Computed values

SrCaZn (P4/nmm) | PET-OMat-S (machine-learned potential) | E_f: -0.12 eV/atom